Computed values

At the rVV10 level, Ni2PAs (space group P-6m2) (remark: doubtful: it includes the strain energy of another functional's geometry) shows a formation energy of -0.20 eV atom⁻¹.
According to PET-OMat-S (machine-learned potential), a sheet of HfSeTe (space group P3m1) (1 layer) (remark: doubtful: it includes the strain energy of another functional's geometry) has a formation energy of -1.08 eV atom⁻¹.